crystal, space group, system, expt., functional, remark, result
Ba3MnBi2O9, P-3m1, -, -, TM, -, N(E) within ~0.4 eV of E_F 0.097 states/eV per atom; spin polarization P close to the Fermi level 6.12 %; largest on-site spin moment 2.880 μ_B
monoclinic In2Ag6Ni3, C2/m, -, -, DFT-HSE06, -, N(E) within ~0.4 eV of E_F 0.336 states/eV per atom
orthorhombic AlIn5P3Sb3, Amm2, uniaxial strain ε = +1.6% along [010], -, DFT-HSE06, -, N(E) within ~0.4 eV of E_F 0.297 states/eV per atom; energy difference ΔE with respect to the unstrained lattice 2.190 meV atom⁻¹; tension-positive uniaxial stress 1.814 GPa
triclinic C10H6Cl2AuI4N2, P-1, (001)-plane biaxial strain: -1%, -, rVV10, -, N(E) within ~0.4 eV of E_F 0.113 states/eV per atom
hexagonal SnSc3O2, P63/mmc, cell parameters taken from Sc3SnN2, -, DFT-HSE06, -, N(E) within ~0.4 eV of E_F 0.374 states/eV per atom
orthorhombic Ir2RbCs3Cl2Br10, Pmm2, at 2 GPa, -, DFT (LDA), -, N(E) within ~0.4 eV of E_F 0.787 states/eV per atom
θ-MnN, -, -, "MnN (θ, tetragonally distorted rocksalt, I4/mmm): ordered moment = 3.3 μB (for Mn, 298 K, neutron powder diffraction)", LAK, -, N(E) within ~0.4 eV of E_F 0.285 states/eV per atom; largest on-site spin moment 3.683 μ_B
tetragonal MoCrSm2O8, I-4m2, uniaxial strain ε = +3% along [001], -, DFT-HSE06, "doubtful: the run may have ended in a false, metastable or unconverged electronic or spin state", N(E) within ~0.4 eV of E_F 0.390 states/eV per atom; spin polarization P close to the Fermi level 98.80 %; largest on-site spin moment 5.412 μ_B
monoclinic W3TaS5Se3, Cm, (100)-plane biaxial strain: -2%, -, vdW-DF-cx, -, N(E) within ~0.4 eV of E_F 0.287 states/eV per atom
triclinic MoNb2TaC4, P-1, P-1-type ordering, -, r2SCAN+SOC, "doubtful: the cells may differ in a second way, such as a distortion that only some of them made, so their differences needn't come from the stated change", N(E) within ~0.4 eV of E_F 0.287 states/eV per atom
Si3C2Ge, C222, at 6 GPa, -, DFT-r2SCAN, -, N(E) within ~0.4 eV of E_F 0.080 states/eV per atom
Pt4NiAg, P4/mmm, spins alternating (001) planes, -, DFT-PBEsol, -, N(E) within ~0.4 eV of E_F 1.206 states/eV per atom; largest on-site spin moment 0.680 μ_B; relative energy E_rel (FM-initialized state taken as zero) -3.69 meV per Ni atom
trigonal Sn2Ta2S7Se, P3m1, at 0.5 GPa, -, rVV10, -, N(E) within ~0.4 eV of E_F 0.346 states/eV per atom
orthorhombic SnCdAs2, Ama2, (001)-plane biaxial strain: -1.5%, -, DFT-PBEsol, -, N(E) within ~0.4 eV of E_F 0.132 states/eV per atom; energy difference ΔE with respect to the unstrained lattice 2.591 meV atom⁻¹; mean in-plane stress σ_∥ (positive = tensile) -0.940 GPa
WSe3, C2/m, -, -, DFT-PBEsol, -, N(E) within ~0.4 eV of E_F 0.555 states/eV per atom
NbPt3, P21/m, at 10 GPa, -, DFT-PBEsol, -, N(E) within ~0.4 eV of E_F 0.505 states/eV per atom
epsilon-Co, P4132, (001)-plane biaxial strain: -2.4%, "unstrained Co (phase not stated): ordered moment = 1.71 μB (for Co, spin moment, 3d plus 4s, neutron diffraction)", DFT-PBEsol, -, N(E) within ~0.4 eV of E_F 1.042 states/eV per atom; spin polarization P close to the Fermi level -61.08 %; largest on-site spin moment 1.695 μ_B; energy difference ΔE with respect to the unstrained lattice 14.24 meV atom⁻¹; mean in-plane stress σ_∥ (positive = tensile) -9.279 GPa
orthorhombic SnGd4PTe2, Imma, "62% unlike-species pairs, C2/m ordering", -, DFT-HSE06, doubtful, N(E) within ~0.4 eV of E_F 0.229 states/eV per atom
orthorhombic Al8Ni2Pt3AgIr2, Amm2, -, -, TM, -, N(E) within ~0.4 eV of E_F 0.338 states/eV per atom
tetragonal Pd9Mn7, I4/mmm, at 3 GPa, -, DFT-PBEsol, not the ground state, N(E) within ~0.4 eV of E_F 0.501 states/eV per atom; spin polarization P close to the Fermi level -18.29 %; largest on-site spin moment 3.868 μ_B
trigonal PtNi6Ge4, P3m1, +3% [11-20]/[0001] shear strain, -, DFT-PBEsol, -, N(E) within ~0.4 eV of E_F 0.580 states/eV per atom; energy difference ΔE with respect to the unstrained lattice 0.938 meV atom⁻¹; shear stress component 0.863 GPa
Cr2Te2BrI, Pmm2, no spin, -, r2SCAN+rVV10, -, N(E) within ~0.4 eV of E_F 1.454 states/eV per atom; total energy with respect to the ferromagnetically initialized calculation 2209 meV per Cr atom
rhombohedral Ge3Bi2Se6, R3m, -, -, DFT (LDA), -, N(E) within ~0.4 eV of E_F 0.201 states/eV per atom
tetragonal CeS2, P4/nmm, -, -, DFT-HSE06, -, N(E) within ~0.4 eV of E_F 0.345 states/eV per atom
orthorhombic Sn2PdCa, Pnma, -, -, DFT-r2SCAN, doubtful, N(E) within ~0.4 eV of E_F 0.363 states/eV per atom
trigonal In4Cu3Ni5, P3m1, -, -, DFT-r2SCAN, -, N(E) within ~0.4 eV of E_F 0.536 states/eV per atom
orthorhombic Sn2Nb, Fddd, (001)-plane biaxial strain: +0.8%, -, DFT-r2SCAN, -, N(E) within ~0.4 eV of E_F 0.500 states/eV per atom; energy difference ΔE with respect to the unstrained lattice 1.697 meV atom⁻¹; mean in-plane stress σ_∥ (positive = tensile) 1.599 GPa
Pt5Zn3, Pbam, on the lattice of Pt5Al3, -, DFT (LDA), -, N(E) within ~0.4 eV of E_F 0.541 states/eV per atom
rhombohedral SnC14Si, R3m, -, -, GFN1-xTB (tight binding), -, N(E) within ~0.4 eV of E_F 0.161 states/eV per atom
anticotunnite Mg2Si, -, at 12 GPa, -, PBEsol+D3(BJ), -, N(E) within ~0.4 eV of E_F 0.204 states/eV per atom
cubic Ni3Se4, Fd-3m, (001)-plane biaxial strain: +1%, -, DFT-r2SCAN, -, N(E) within ~0.4 eV of E_F 0.610 states/eV per atom; energy difference ΔE with respect to the unstrained lattice 1.735 meV atom⁻¹; mean in-plane stress σ_∥ (positive = tensile) 1.522 GPa
orthorhombic Au4BaSe3, Cmcm, -, -, optPBE-vdW, -, N(E) within ~0.4 eV of E_F 0.243 states/eV per atom